Simulation summary

Compound & Space group & System & Functional & Remark & Result \\
\hline
rutile TiO2 & P42/mnm & Co on Ti's site, charge -1, spin 2, about D2h symmetry, nucleus: Ti with 6 O at 1.94 to 1.99 Å, 3.55 Å from the atom with the most spin, mean of 4 alike & DD-PBE0 on HSE06 geometries & hardly checked against measurements for such a metal; the ground state is unsure & A$_{iso}$(⁴⁷Ti) -0.15 MHz; dipolar hyperfine constant T for ⁴⁷Ti (A∥ = a$_{iso}$ + 2T) -0.19 MHz \\
tetragonal SrTiO3 & I4/mcm & Co on Ti's site, charge -1, spin 2, about C1 symmetry, nucleus: Ti with 6 O at 1.84 to 2.04 Å, 3.87 Å from the atom with the most spin, mean of 3 alike & HSE & hardly checked against measurements for such a metal; the ground state is unsure; some of the distortion may be the host's own & A$_{iso}$(⁴⁷Ti) -1.65 MHz; dipolar hyperfine constant T for ⁴⁷Ti (A∥ = a$_{iso}$ + 2T) -0.27 MHz \\
wurtzite aluminium nitride & - & titanium at the aluminum position, charge 0, spin 1/2, about Cs symmetry, nucleus: Ti with 4 N at 1.96 to 2.06 Å, part of the defect and with the most spin & r2SCAN on HSE06 geometries & transition-metal guests' couplings missed their lab check; much of the isotropic part may be the PAW potential's error; the orbital term is left out, and may be large; in a test radical the isotropic part was over 25% off the all-electron value & A$_{iso}$(⁴⁷Ti) 22.4 MHz \\
hafnium dioxide & No. 29 & complex formed by a vacant oxygen site and titanium at the hafnium position, charge +1, spin 1/2, on the O site with 4 Hf at a mean 2.18 Å, about C1 symmetry, nucleus: Ti with 6 O at 1.91 to 2.30 Å, part of the defect and with the most spin & r2SCAN on HSE06 geometries & transition-metal guests' couplings missed their lab check; much of the isotropic part may be the PAW potential's error; the electron may be partly the host's own; the orbital term is left out, and may be large; in a test radical the isotropic part was over 25% off the all-electron value & A$_{iso}$(⁴⁷Ti) 1.99 MHz \\